DFT results

- HfSnS3Se (P3m1), +1.2% uniaxial strain along [1-100]: optB88-vdW theoretical band gap 0.48 eV
- bismuth tellurochloride, sheet, +1.6% uniaxial strain along a shortest lattice vector: GGA-PBEsol theoretical band gap 1.72 eV
- ordered Hf0.25Ti0.75O2 (P2), +3% biaxial strain in the (001) plane: GGA-PBE theoretical band gap 2.70 eV
- MoSnSi (P3_212), -1% biaxial strain in the (0001) plane: PBE+D2 theoretical band gap 0.18 eV